First-principles data

Q: What does r2SCAN+rVV10 give for recoil-free γ-ray resonance absorption by tin-119 in Sn7Te10 (R-3m)?
A: The site-averaged isomer shift δIS (CaSnO3 or SnO2 reference) is 2.69 mm/s.